DFT results

DFT-PBE gives In2Sn7 (space group R-3m) (compare: mixture) a band gap in PBE of 0.00 eV.
DFT-PBE predicts that Ti3Pt3ZnSb2 (space group P3m1) (compare: mixture) has a band gap in PBE of 0.15 eV.
DFT-PBE gives Ti2MoSi6 (space group C222) (compare: mixture) a band gap in PBE of 0.00 eV.
DFT-PBE gives ordered Mg0.75Cd0.25S (space group Pmn21) (compare: mixture) a band gap in PBE of 2.73 eV.